Calculated properties

RbMnO2 (P-1), N substituting for O (site 4 of 6), 1 in 12 by PBEsol (remark: not the ground state) => net spin moment of the cell 23 μB, largest spin moment on one atom 3.203 μB
Ta3Nb4CN6 (I4mm), O on the N site (O_N) (site 3 of 6), 16.7% O doping by vdW-DF3-opt2 => density of states within about 0.4 eV of the Fermi level 0.417 states/eV per atom
(111) Pt3In8Ga surface (Pm-3m), t_film = 11.1 Å by r²SCAN => mean distance to the nearest neighbour 2.764 Å, distance between the film's outermost nuclei 9.434 Å, shortest distance between two atoms 2.730 Å
Sn3Ge5S3Te5 (Pm), Sb on the Te site (Sb_Te) (site 2 of 5), 10% Sb doping by r²SCAN+rVV10 => lattice constant a 8.610 Å, lattice constant b 4.121 Å, lattice constant c 11.91 Å, mean distance from the doped site to its 6 nearest neighbours 2.933 Å, change in volume per atom -1.998 %